Computed values

orthorhombic Ag3Sn(001)/tetragonal MgSb2O6(100) interface by r²SCAN+rVV10 with HSE06 band edges (remark: this method failed a lab check: a barrier's change between two metals on one substrate) → electron injection barrier 0.00 eV, hole injection barrier 3.27 eV
NbSn2/SiGe(100) by r²SCAN with HSE06 band edges (remark: this method failed its lab check) → electron injection barrier 0.66 eV, hole injection barrier 0.37 eV